Simulation summary

CuAlSSe (R3m), -0.75% biaxial strain parallel to (11-20); PBEsol+D3(BJ); energy relative to the unstrained cell 0.811 meV/atom; mean in-plane stress, positive in tension -0.910 GPa
ordered In₀.₅Al₀.₅GaS₃ (Cm), under uniaxial strain of +1.5% in the [010] direction; PBEsol; energy relative to the unstrained cell 1.439 meV/atom; uniaxial stress, positive in tension 1.591 GPa
Fe₆CoNi (Amm2), -0.5% biaxial strain parallel to (001); PET-OMat-S (machine-learned potential); energy relative to the unstrained cell 0.567 meV/atom; mean in-plane stress, positive in tension -1.593 GPa
Gd₂AuSn₄ (P-4m2), under uniaxial strain of -2.4% in the [100] direction; SevenNet-l3i5 (machine-learned potential); energy relative to the unstrained cell 1.279 meV/atom; uniaxial stress, positive in tension -0.603 GPa
ordered Sn₀.₅Ge₀.₅Se (R-3m), +3% biaxial strain parallel to (11-20); PBE; energy relative to the unstrained cell 14.07 meV/atom; mean in-plane stress, positive in tension 2.939 GPa
4H-Ge (P63/mmc), +1% biaxial strain in the (0001) plane; GFN1-xTB (tight binding); energy relative to the unstrained cell 2.096 meV/atom; mean in-plane stress, positive in tension 1.333 GPa
ordered AlAs₀.₅Sb₀.₅ (P3m1), under uniaxial strain of +3% in the [1-100] direction; PBE; energy relative to the unstrained cell 6.394 meV/atom; uniaxial stress, positive in tension 2.542 GPa
PbB₂GeO₆ (R-3), -1% biaxial strain parallel to (0001); PBE; energy relative to the unstrained cell 1.973 meV/atom; mean in-plane stress, positive in tension -2.593 GPa
CsCl-type ruthenium monosilicide, under uniaxial strain of -1% in the [110] direction; PBE; energy relative to the unstrained cell 0.721 meV/atom; uniaxial stress, positive in tension -1.949 GPa
ordered In₀.₇₅Al₀.₂₅As (R3m), -0.75% biaxial strain parallel to (0001); CHGNet 0.3.0+D3(BJ) (machine-learned potential); energy relative to the unstrained cell 0.254 meV/atom; mean in-plane stress, positive in tension -0.209 GPa
FePtCo₆ (P4/mmm), shear strain of +5.4% between the [001] and [100] directions; EAM (force field); energy relative to the unstrained cell 10.57 meV/atom; shear stress 5.527 GPa
alpha-copper indium selenide, -0.5% biaxial strain parallel to (001); PBEsol; energy relative to the unstrained cell 0.251 meV/atom; mean in-plane stress, positive in tension -0.307 GPa